Computed values

LAK on r2SCAN geometries gives an In atom (bonded to 6 O at 2.12 to 2.29 Å) in low-density amorphous InGaZnO₄ (5.24 g/cm³) (defect-free, quenched sample 7) (remark: such values missed their lab check, which had only other elements; a learned potential made the glass) a C_Q(¹¹⁵In) of 180 MHz.